Calculated properties

- TaC (Fm-3m), Al migration by the vacancy mechanism, on C's site, paired with a vacancy of C: r2SCAN (remark: not checked against measurements; activation energies built on it missed their lab check) E_m (3D) 2.29 eV, highest saddle-point energy for solute jumps, relative to the most stable solute–vacancy pair 2.14 eV
- diffusion of the Ni vacancy along the Σ7 (321)[-111] symmetric tilt grain boundary in CsCl-type NiAl: r2SCAN (remark: not checked against measurements) diffusion barrier along [-111] 1.74 eV, diffusion barrier along [1-45] 1.74 eV, minimum migration barrier over directions, relative to the bulk value -1.05 eV, migration barrier in the easiest direction minus the bulk's, plus the segregation energy -1.14 eV
- Al vacancy on Al-terminated D019 Al3Y(10-11), lowest-energy termination, no surface reconstruction: r2SCAN (remark: this method missed its lab check on pure metals' adatoms; uses lower magnetic states in which it wasn't relaxed; this ideal face wouldn't be stable in equilibrium) diffusion barrier E_m along [010] 1.55 eV, diffusion activation energy parallel to [010], including the defect formation energy, for the stoichiometric crystal at 300 °C 1.80 eV, E_m⊥, migration barrier perpendicular to the [010] direction 1.79 eV, diffusion activation energy normal to [010], including the defect formation energy, for the stoichiometric crystal at 300 °C 2.04 eV
- Al3V (I4/mmm, no. 139), substitutional Al on the V sublattice paired with a single V vacancy, Al3Ti-type structure: r2SCAN (remark: this method missed its lab check on diffusion in compounds; uses lower magnetic states in which it wasn't relaxed) basal-plane migration energy 4.08 eV, Q⊥c (formation plus migration), stoichiometric crystal at 300 °C 7.43 eV, E_m along c 4.66 eV, c-axis diffusion activation energy Q, E_f + E_m, stoichiometric composition at 300 °C 8.02 eV, diffusion barrier along [001] with the lowest metastable state along the pathway as the energy zero 4.35 eV
- Ta (Im-3m), Ni migration by the vacancy mechanism, path: the lowest for long-range travel, on Ta's site, paired with a vacancy of Ta: RPBE diffusion barrier 1.27 eV
- rutile SnO2 (P4_2/mnm, no. 136), C interstitial migration, path: the lowest for long-range travel along one line, charge +4: HSE06 (remark: not checked against measurements) diffusion barrier 0.86 eV
- diffusion of the Al vacancy along the Σ9 (221)[1-10] symmetric tilt grain boundary in CsCl-type RuAl: r2SCAN (remark: not checked against measurements) diffusion barrier along [1-10] 1.62 eV, diffusion barrier along [11-4] 2.38 eV
- VN (P-6m2, no. 187), vacancy-mediated Al diffusion, on the V sublattice, in a pair with one V vacancy: RPBE on r²SCAN geometries (remark: not checked against measurements; a structure wasn't relaxed in its final electronic state; activation energies built on it missed their lab check) in-plane migration barrier, (001) plane 2.48 eV, upper bound on the 3D migration barrier 2.92 eV, highest saddle-point energy for solute jumps, relative to the most stable solute–vacancy pair 1.23 eV
- beta-Si3N4, P interstitial migration, path: the lowest for long-range travel along one line, charge +1: PBEsol (remark: not checked against measurements) diffusion barrier 0.28 eV
- zinc-blende GaAs (F-43m), H migration by the interstitial mechanism, path: the lowest for long-range travel, charge +1: r2SCAN diffusion barrier 0.67 eV
- MoP (P-6m2, no. 187), vacancy-mediated Co diffusion, substitutional on the Mo site, paired with V_Mo: HSE06 on r²SCAN geometries (remark: not checked against measurements; a hybrid on so coarse a k-mesh is unreliable in a metal; activation energies built on it missed their lab check) in-plane migration barrier, (001) plane 3.77 eV
- the Rh adatom on Rh-terminated Pnma Rh2Si(100), ideal cut, lowest-energy termination: RPBE (remark: the same calculation in r2SCAN missed its lab check on pure metals' adatoms) diffusion barrier E_m along [010] 0.93 eV, diffusion activation energy parallel to [010], including the defect formation energy, for the stoichiometric crystal at 300 °C 1.35 eV
- the Mo adatom on bcc Mo(110), in a larger cell of 126 sites, ideal cut: RPBE (remark: the same calculation in r2SCAN missed its lab check) diffusion barrier E_m along [001] 0.57 eV, E_m⊥, migration barrier perpendicular to the [001] direction 0.57 eV
- NbN (P-6m2), Ru migration by the vacancy mechanism, on Nb's site, paired with a vacancy of Nb: RPBE on r²SCAN geometries (remark: not checked against measurements; activation energies built on it missed their lab check) in-plane migration barrier, (001) plane 3.03 eV, upper bound on the 3D migration barrier 3.88 eV, highest saddle-point energy for solute jumps, relative to the most stable solute–vacancy pair 2.93 eV
- diffusion of the Cu vacancy along the metastable form of the coincidence interface of Al-terminated θ-CuAl2(001) with Ta-terminated WC-type TaN(0001), commensurate 3:15 interface supercell, rotated 15°, TaN strained 0.1%/-3.7%: PBEsol (remark: the same calculation in r2SCAN missed its lab check; an idealized interface; the clean interface may be only metastable) diffusion barrier along [010] 0.85 eV, diffusion barrier along [-100] 0.85 eV, minimum migration barrier over directions, relative to the bulk value 0.07 eV, migration barrier in the easiest direction minus the bulk's, plus the segregation energy -0.84 eV
- Si, vacancy-assisted diffusion of substitutional Sb on Si sites, path: the lowest for long-range travel, charge -1: r2SCAN diffusion barrier 1.25 eV